First-principles data

Q: What does BEEF-vdW on rev-vdW-DF2 geometries give for an ordered monolayer of the thiol C11H22S (R-SH → RS* + ½ H2, R = undec-10-enyl) on clean molybdenum (110) surface (areal density 4.09 nm⁻², 2-molecule supercell) (remark: not checked against measurements)?
A: The SAM formation energy per molecule vs the unfunctionalized surface and gas-phase precursor (negative if exothermic) is -2.86 eV and the Φ_bare is 4.80 eV.

Task: estimate the PBEsol ΔSCF on r2SCAN+rVV10 geometries result for a surface Zn atom (bonded to 4 O; 0.8 Å below the adsorbate-free surface's top heavy atom) beside intact adsorbed MgCp2 on am-InGaZnO4 with a surface OH concentration of 6.9 per nm² (adsorbed at a surface density of 0.86 × 10¹⁴ per cm²) (remark: its lab check passed, but had no case like this; one small patch, and a learned potential made the glass; the surface is metastable, as it has a lower form; partly dissociated, with a bond stretched by over 18%; its calibration, in a metal, may not carry over; a bond of the surface opens).
Answer: Zn 2p3/2 binding energy (referenced to the vacuum level of the adsorbate-free surface, calibrated to one measured line) 1026.09 eV

Q: What does scalar-relativistic LDA give for a neutral N atom interacting with a neutral V atom in vacuum (lowest-energy state found, with respect to the isolated atoms) (remark: not checked against measurements)?
A: The interaction energy at a separation of 0.8 Å is 55.85 eV, the interaction energy at a separation of 0.9 Å is 28.10 eV, the interaction energy at a separation of 1 Å is 12.59 eV, the interaction energy at a separation of 1.1 Å is 3.636 eV, the interaction energy at a separation of 1.2 Å is -1.662 eV and the interaction energy at a separation of 1.3 Å is -4.692 eV.

Q: What does HISS give for the point defect Na_Hf in monoclinic hafnium dioxide (μ_tot(q = -2) = 1 μB, μ_tot(q = -3) = 0 μB) (remark: one charge is never the lowest (negative U); such values missed their lab check)?
A: The vertical photoluminescence energy for electron capture at charge -2 is 2.89 eV and the vertical photoionization energy for electron emission from charge state -3 is 6.18 eV.

Task: estimate the HSE result for a N_O-N_O pair in monoclinic gallia (charge -1, spin 1/2, on the O site with 3 Ga at a mean 1.87 Å and the O site with 3 Ga at a mean 1.87 Å, about C2h symmetry, nucleus: O with 3 Ga at 1.84 to 1.95 Å, 3.15 Å from the atom with the most spin, mean of 2 alike) (remark: this charge is never the stable one).
Answer: ¹⁷O HFC principal value Aii (lowest in magnitude) -0.13 MHz, intermediate-magnitude principal value of the ¹⁷O hyperfine tensor -0.14 MHz, largest-magnitude principal value of the ¹⁷O hyperfine tensor -4.71 MHz and A_iso^core(¹⁷O) 1.14 MHz

Q: What does PBE0-D3(BJ) give for the gas-phase reaction RhCl(CO)2 → RhCl(CO) + CO (remark: not checked against measurements; spin-orbit coupling is treated only roughly)?
A: The enthalpy of reaction at 298 K is 196.3 kJ mol⁻¹ and the ΔrS(298 K, 1 bar) is 142 J/(mol K).

Q: What does GGA-PBEsol give for the band of the antisymmetric Si-N stretch of NH bonded to two Si (one mode per cell) at the reacting site after the step N-H* + SiMe2(NMe2)2 → N-SiMe2(NMe2)* + HNMe2 on (0001)-oriented β-Si3N4 with 6.0 NH2 and 6.0 NH surface species per nm² (cell covering 1.5 square nanometres) (remark: not checked against measurements; the product may have lower forms)?
A: The IR intensity per cell with the field normal to the surface is 100 km/mol.

Q: What does transition-state theory on CCSD(T)//PBE0-D3(BJ) give for the gas-phase reaction Rh(iPr-amd)(chd) + H2 → RhH(chd) + HiPr-amd (chd: 1,3-cyclohexadiene, iPr-amd: N,N'-diisopropylacetamidinato) (remark: not checked against measurements; the saddle lies below the separated products; oxidative addition wasn't searched)?
A: The base-10 logarithm of the per-molecule reaction rate in s⁻¹ at 200 °C and p(co-reactant) = 100 Pa is -7.4, the base-10 logarithm of the per-molecule reaction rate in s⁻¹ at 300 °C and p(co-reactant) = 100 Pa is -4.1 and the base-10 logarithm of the per-molecule reaction rate in s⁻¹ at 400 °C and p(co-reactant) = 100 Pa is -1.8.

Task: estimate the HSE result for the point defect As_Se in ordered ZnSe0.25S0.75 in P-43m, no. 215 (atomically ordered alloy).
Answer: d_min(As–S), q = +1 2.37 angstrom, Δr(As) from the lattice site, q = +1 0.70 angstrom, d_min(As–Zn), q = 0 2.39 angstrom and Δr(As) from the lattice site, q = 0 0.06 angstrom

Task: estimate the ωB97M-V//ωB97X-D3(BJ) result for the gas-phase dissociation HfCl4(C2H4)⁺ (in loosely held pieces) → HfCl3(C2H4)⁺ + Cl (remark: not checked against measurements; DFT may falsely share the charge between the ion's pieces).
Answer: energy of dissociation at 0 K 1.49 eV

Task: estimate the r2SCAN + defect scattering theory result for interstitial H in Ta in Im-3m.
Answer: residual resistivity per atomic percent in the dilute limit 0.685 μΩ cm per at.%

Task: estimate the PBE0-D3(BJ) result for the gas-phase reaction GaF3(C2H4) → GaF3 + C2H4 (remark: this method missed its lab check).
Answer: bond dissociation enthalpy (BDE) at 298 K 67.6 kJ mol⁻¹ and entropy change of the reaction at 298 K and 1 bar 124 J/(mol K)

Task: estimate the r2SCAN on r2SCAN+rVV10 geometries result for a Br atom (in HBr; bonded to H; accepting an H bond from O) of reacted HBr (split into Br (with no bond to the surface) and H (on O)) on Si(100)-(2×1), with one OH and one H on each dimer, and every OH on the same side of the row (coverage 0.85 per nm²) (remark: other products may be lower).
Answer: ground-state QTAIM charge of Br -0.63 e, final-state partial charge on Br from Bader analysis, including the charge of the core hole 0.10 e and increase in the adsorbate's Bader electron population with the core hole (an overestimate of the charge transfer) 0.23

Task: estimate the HSE result for a V_O-V_O pair in ordered Hf0.5Zr0.5O2 in Pc, no. 7 (ordered alloy, ground-state structure in each charge state) (remark: the supercell may bias an open shell's anisotropy; a charge isn't stable at this strain; not checked against measurements).
Answer: strain-induced shift in formation energy under +2% in-plane biaxial strain on (001), q = +1, EF = E_VBM 51 meV

Q: What does ωB97M-V without VV10//ωB97X-D3(BJ) give for gaseous Bi(NMe2)2 (name: bis(dimethylamido)bismuth) (remark: not checked against measurements)?
A: The static isotropic electronic polarizability α_iso is 18.5 Å^3.

Q: What does r²SCAN give for H adatom on MnP-type PtSi(010), one per surface cell (surface area per cell: 134 Å²)?
A: The average interfacial Si-H bond length (added atoms to substrate) is 1.49 angstrom.

Task: estimate the HSE result for Se on O's site in alpha-Al2O3 in R-3c (net spin 1 μB at charge +3 and 0 μB at charge +2, in a metastable form at charge +3) (remark: one charge is never the lowest (negative U)).
Answer: ε(3+/2+) − Ev 1.19 eV and Ec − ε(3+/2+) 6.93 eV

Task: estimate the r2SCAN+rVV10//rev-vdW-DF2 result for the reaction Ta(CH3C(CH2)CH3)I4* → TaI4* + CH3C(CH2)CH3* on Al-terminated Al3Ta(110) (remark: this method puts whole depositions too far uphill).
Answer: ΔE_rxn (species adsorbed separately) -0.96 eV

Q: What does r2SCAN+rVV10 give for perovskite SrTiO3 with 1 Ba for Sr in 4 formula units ((001) film at 0% biaxial strain, space group Pm, pseudocubic axes a ≤ b) (remark: this method missed its lab check; for one orientation of the dopants; the cell is polar, so this may be a frozen ferroelectric's response; r2SCAN+rVV10 missed a lab check of how strain shifts anatase's soft mode; omits the quantum motion that keeps real SrTiO3 non-polar)?
A: The soft-mode frequency (E ∥ a) is 89 cm^-1, the soft-mode frequency ωs in the b direction is 89 cm^-1, the c-axis soft-mode frequency is 89 cm^-1, the a-axis soft-mode contribution normalized to the a-axis ionic dielectric constant is 0.13, the soft-mode share of the b-axis lattice permittivity is 0.13 and the relative contribution of the soft mode to the lattice dielectric constant along c is 0.77.

Task: estimate the transition-state theory on rev-vdW-DF2//r2SCAN+rVV10 result for the reaction MoF6 → MoF5* + F* at a full inhibitor layer of acetic acid (bound by AcOH + OH* → C2H3O2* + H2O; 3.4 per nm²), less one molecule per cell, on amorphous SiO2 film surface with an areal OH density of 4.1/nm² (at a gas pressure of 10 Pa, in a 1.45 nm² simulation cell) (remark: not checked against measurements; an unconfirmed saddle; one patch of a glass that a learned potential made; the product can fall back, so it assumes a further step that takes 1 s; the slab has a lower form; with estimated vibrations).
Answer: log10 of the net rate per site in s⁻¹ at 250 °C, for this reaction in the absence of competing ones -14.1, log10 of the net rate per site in s⁻¹ at 400 °C, for this reaction in the absence of competing ones -13.9 and log10 of the net rate per site in s⁻¹ at 550 °C, for this reaction in the absence of competing ones -13.7

Task: estimate the r2SCAN-D4/SMD//B3LYP-D4 result for the aqueous oxidation of the Si-H bond of Si(SiH3)3-H (a cluster model of silicon) by H2O2 with F⁻ (3 further explicit waters, etchant at 1 mol/L, its parts already together, multistep oxidation) (remark: this method missed its lab check).
Answer: G_rel of the reactant complex (RC) at 25 °C, with the infinitely separated reactants set to zero 26.9 kJ mol⁻¹, activation free energy from the separated reactants to the first transition state (Si–F bond formation) at 25 °C 75.2 kJ mol⁻¹, Gibbs free energy of the intermediate (adduct) relative to the separated reactants at 25 °C 55.8 kJ mol⁻¹, Gibbs energy at 25 °C of the second activated complex (formation of H–O, scission of Si–H and O–O, transfer of hydrogen) taking the separated reactants as zero 85.1 kJ mol⁻¹ and Gibbs energy ΔG of the post-reactive complex relative to the reactants at infinite separation (25 °C) -378.6 kJ mol⁻¹

Q: What does rev-vdW-DF2 give for Ru_4 on ML 1T-SnS2 (most favorable adsorption geometry found, cluster unreacted with the surface) (remark: the same calculation in r2SCAN+rVV10 missed its lab check; rests on an intact structure that is metastable against reacting with the surface; the flat form isn't level)?
A: The binding energy per atom relative to isolated adatoms (positive = bound) is 0.08 eV, the formation energy per atom relative to the bulk metal is 1.42 eV and the mean adsorption energy per atom relative to free atoms (positive = exothermic) is 5.74 eV.

Task: estimate the ωB97M-V/SMD//B3LYP-D4 result for the ethylenediamine-assisted hydrolysis of the Si–Si bond in the silicon cluster model Si(SiH3)(OH)2-SiH3 in aqueous solution (1 M etchant, 3 more waters treated explicitly, associative channel) (remark: this method missed its lab check).
Answer: G_rel of intermediate 3 (bond cleaved, new substituent on the central atom, 25 °C, zero at isolated reactants) -3.0 kJ mol⁻¹, ΔG(TS4) vs. separated reactants (H transfer, 25 °C) 12.1 kJ mol⁻¹ and Gibbs energy ΔG of the post-reactive complex relative to the reactants at infinite separation (25 °C) -109.7 kJ mol⁻¹

Q: What does DD-PBE0 give for H_i in a-In-Ga-Zn-O (In:Ga:Zn = 1:1:2) (mean of the values at the individual sites) (remark: a learned potential made the glass; not checked against measurements)?
A: The minimum one-hop energy barrier, proton to another O atom, q = +1 is 0.73 eV.

Task: estimate the r2SCAN-D4//ωB97X-D3(BJ) result for the gas-phase dissociative electron attachment e⁻ + CH2CHO → CH2=C=O + H⁻ (parent molecule: vinoxy radical) (remark: not checked against measurements).
Answer: 0 K thermochemical limit for the reaction 0.91 eV

Q: What does TASK give for Al on Ga's site near the interface of amorphous Al2O3 on amorphous InGa3Zn2O8 (0.3 Å into the amorphous InGa3Zn2O8 from interface 1, at a site bonded to 4 O) (remark: one site in one model; shallow levels aren't counted)?
A: The stable charge state across the a-InGa3Zn2O8 band gap is 0.00 e.

Q: What does r2SCAN + transition-state theory with r2SCAN vibrations give for the point defect V_Lu in intermetallic Al3Lu in Pm-3m, no. 221 (remark: this method missed its lab check on diffusion in compounds; a lower path may exist)?
A: The log10(D_defect / cm² s⁻¹) at 300 °C is -33.5.

Q: What does r²SCAN give for H_i in a-In-Ga-Zn-O (In:Ga:Zn = 2:3:1) (H bound to Ga/In at 1.70/2.16 Å, q = -1, no O closer to H than the one at 2.48 Å) (remark: a learned potential made the glass; this method's wavenumbers just missed their lab check)?
A: The highest-frequency H vibrational mode (harmonic) is 1443 cm^-1 and the QTAIM charge of H is -0.47 e.

Q: What does r²SCAN give for Ge (Fd-3m) with Ga on 1.85% of the Ge sites (8.1×10²⁰ cm⁻³) (periodic array of neutral dopants, at the undoped r2SCAN lattice, no spin-orbit coupling, conduction band edge taken at L) (remark: not checked against measurements)?
A: The Fermi velocity relative to that of the undoped band, corrected for supercell zone folding is 1, the band-unfolding weight on the Fermi surface is 96 %, the proportion of the band's wavefunction weight on Ga sites at E = EF is 3.6 % and the percentage contribution of the replaced atom to the undoped band at the Fermi level is 1.9 %.

Q: What does PBEsol with spin–orbit coupling + Landauer transport give for the bcc/hcp Ta(110)/Ru(0001) heterointerface (stack order bottom → top, 9:11 coincidence-lattice match, strained by at most 0.1%, twist angle 5° between consecutive crystals' close-packed rows) (remark: the same calculation in r2SCAN missed its lab check; an idealized interface)?
A: The area-normalized resistance is 0.739 fΩ m², the average probability that an electron coming from the lower Ta is reflected is 56.9 %, the average probability that an electron coming from the upper Ru is reflected is 54.6 % and the Landauer–Büttiker conductance per unit area is 0.7541 ×10¹⁵ S/m².

Task: estimate the harmonic transition-state theory on RPBE//rev-vdW-DF2 result for NH2NH(ads) → NH2N(ads) + H(ads) on the Rh(211) surface.
Answer: log10 k_fwd (s⁻¹) at 200 °C 5.6, log10 k_fwd (s⁻¹) at 300 °C 7.3, log10 k_fwd (s⁻¹) at 400 °C 8.5 and log10 of the site-normalized backward rate constant in s⁻¹ at unit coverages, 300 °C 3.6

Task: estimate the PBE0-D3(BJ)//ωB97X-D3(BJ) result for the gas-phase dissociative electron attachment e⁻ + WClBr3 → WBr3 + Cl⁻ (remark: not checked against measurements).
Answer: 0 K thermochemical limit for the reaction 0.38 eV